TiNb5 in Cmmm was studied in r2SCAN meta-GGA, where its dNN(Nb–Nb) equals 2.78 angstrom and its minimum Ti–Nb interatomic distance equals 2.86 angstrom. Within r2SCAN meta-GGA, K2PuOs3O12 in C2 is found to have a mean Bader effective charge QB of K of 0.92 e, a mean Bader effective charge QB of Pu of 2.56 e, a mean Bader effective charge QB of Os of 2.57 e and a mean Bader effective charge QB of O of -1.01 e. MnPd5Zn4 in P4/mmm was studied in r2SCAN meta-GGA, where its intraband plasma frequency equals 4.33 eV, its rms Fermi velocity ⟨v_F²⟩^(1/2) equals 7.16 ×10⁵ m/s, its ρ0 × λ equals 19.7 ×10⁻¹⁶ Ω m², its minimum unscreened plasma frequency equals 4.26 eV, its highest plasma frequency ωp in any direction equals 4.36 eV and its ρλ along the most favorable axis equals 19.6 ×10⁻¹⁶ Ω m². Ba4Si3Br2 in P21/c was studied in r2SCAN+rVV10, where its dNN(Si–Si) equals 2.39 angstrom, its minimum Ba–Si interatomic distance equals 3.23 angstrom and its minimum Ba–Br interatomic distance equals 3.26 angstrom.